BiIrOS2 [Pnma]
functional: r²SCAN+D4
calculated density: 9.14 g/cc
energy relative to the most stable decomposition products: 126 meV/atom

LuZnF5 [#13]
functional: DFT-PBE
calculated density: 5.99 g/cc
energy relative to the most stable decomposition products: 64 meV/atom
cohesion energy: 4.80 eV atom⁻¹

Mg2VMoO6 [R3]
functional: DFT-r2SCAN
calculated density: 4.65 g/cc
cohesion energy: 5.65 eV atom⁻¹

K2PtAs2 [#61]
functional: DFT-r2SCAN
calculated density: 5.98 g/cc
cohesion energy: 3.19 eV atom⁻¹

Cu3MnO4 [#131]
functional: r²SCAN+U
calculated density: 5.66 g/cc
energy relative to the most stable decomposition products: 100 meV/atom

KCaBiI6 [#149]
functional: vdW-DF-cx
calculated density: 4.53 g/cc
energy relative to the most stable decomposition products: 89 meV/atom

In2Cr3O12 [#155]
functional: r²SCAN+U
calculated density: 3.21 g/cc
energy relative to the most stable decomposition products: -4 meV/atom

tetragonal indium(II) telluride
functional: DFT-r2SCAN
calculated density: 6.04 g/cc
experiment: density = 6.29 g/cm³ (tetragonal)

RaFeF6 [#12]
functional: r²SCAN+U
calculated density: 5.54 g/cc
energy relative to the most stable decomposition products: -98 meV/atom

LiErS2 [#186]
functional: rev-vdW-DF2
calculated density: 5.01 g/cc
energy relative to the most stable decomposition products: 23 meV/atom

NaCaAs [#216]
functional: r²SCAN+rVV10
calculated density: 2.80 g/cc
energy relative to the most stable decomposition products: -31 meV/atom
cohesion energy: 3.18 eV atom⁻¹

BaIn2SnS6 [#12]
functional: DFT-PBE
calculated density: 3.97 g/cc
energy relative to the most stable decomposition products: 30 meV/atom
cohesion energy: 3.66 eV atom⁻¹

RhPtAl2 [#4]
functional: DFT-r2SCAN
calculated density: 10.34 g/cc
energy relative to the most stable decomposition products: 96 meV/atom
cohesion energy: 5.62 eV atom⁻¹
density of states at the Fermi level: 0.46 per eV per atom

RaSrTe4 [#97]
functional: r²SCAN+rVV10
calculated density: 5.97 g/cc
energy relative to the most stable decomposition products: 61 meV/atom
cohesion energy: 3.59 eV atom⁻¹

K2SnTe5 [#140]
functional: DFT-r2SCAN
calculated density: 4.15 g/cc
energy relative to the most stable decomposition products: 102 meV/atom
cohesion energy: 2.58 eV atom⁻¹
experiment: K2SnTe5 (tetragonal, I4/mcm): density = 5.02 g/cm³ (X-ray density)

LiAuO2 [#53]
functional: DFT-PBE
calculated density: 7.94 g/cc
energy relative to the most stable decomposition products: -73 meV/atom
cohesion energy: 3.64 eV atom⁻¹

MgMo2O7 [R-3]
functional: r²SCAN+U
calculated density: 2.86 g/cc
energy relative to the most stable decomposition products: 16 meV/atom

MgCm2TiO6 [R-3]
functional: DFT-r2SCAN
calculated density: 9.37 g/cc
energy relative to the most stable decomposition products: 13 meV/atom
cohesion energy: 6.51 eV atom⁻¹

LaOs3B2 [#191]
functional: DFT-PBE
calculated density: 14.48 g/cc
energy relative to the most stable decomposition products: 119 meV/atom
cohesion energy: 7.24 eV atom⁻¹
density of states at the Fermi level: 0.60 per eV per atom

Sr2Fe(CN)2 [#38]
functional: DFT-r2SCAN
calculated density: 4.29 g/cc
cohesion energy: 5.08 eV atom⁻¹
density of states at the Fermi level: 0.208 per eV per atom

Rb2PdI4 [P4/mmm]
functional: r²SCAN+rVV10
calculated density: 4.24 g/cc
energy relative to the most stable decomposition products: 20 meV/atom
cohesion energy: 2.78 eV atom⁻¹

Cu6TiWS8 [#216]
functional: DFT-r2SCAN
calculated density: 4.49 g/cc
energy relative to the most stable decomposition products: -18 meV/atom
cohesion energy: 4.40 eV atom⁻¹

CsAgC4Cl2 [P21/m]
functional: r²SCAN+rVV10
calculated density: 4.03 g/cc
energy relative to the most stable decomposition products: 37 meV/atom
cohesion energy: 5.40 eV atom⁻¹
density of states at the Fermi level: 0.00 per eV per atom

RaS2O7 [#15]
functional: r²SCAN+rVV10
calculated density: 4.15 g/cc
energy relative to the most stable decomposition products: 68 meV/atom
cohesion energy: 4.69 eV atom⁻¹